Crystal & System & Functional & Highest harmonic wavenumber [cm-1] \\
\hline
[Co(C$_{4}$H$_{5}$NO$_{4}$)(H$_{2}$O)$_{3}$](aq) & octahedral, quartet, ligand bound by 1 amine N and 2 carboxyl O; ligand, in any protonation state: L-aspartate & B3LYP-D4/C-PCM with no outer waters & 3833 \\